Computed values

- elementary step CH3OH* + * → CH2OH* + H* on NiAl(100) with Al termination: harmonic transition-state theory on r2SCAN+rVV10//rev-vdW-DF2 (remark: the same calculation in rev-vdW-DF2 missed its lab check on barriers) lg(k_fwd/s⁻¹) at 200 °C 0.6, lg(k_fwd/s⁻¹) at 300 °C 2.5, lg(k_fwd/s⁻¹) at 400 °C 3.9, log10 of the reverse reaction rate per site in s⁻¹ at unit coverages and 300 °C -4.1, log10 γ at 300 °C, γ = reaction probability per gas-surface collision -4.0